Calculated properties

Calculations on MgYAuPb (space group F-43m) (+2% biaxial strain parallel to (001)) with AM05 yield a volume per atom of 23.0 A^3/atom.

With PET-OMat-S (machine-learned potential), we obtain for Co3Au3O8 (space group R32) a volume per atom of 12.5 A^3/atom.